Simulation summary

compound; system; theory; remark; binding energy (positive if bound) relative to 4 separate atoms of interstitial H 7.0 Å into the 4H-SiC (Fermi level at the CBM of 4H-SiC) [eV]
a Si vacancy with added 4 H near the interface of SiO2 on the polar faces of 4H-SiC; 0.7 Å into the 4H-SiC from interface 1, the Si face, (0001), of 4H-SiC against SiO2; HSE; "one site in one model; not checked against measurements"; 8.62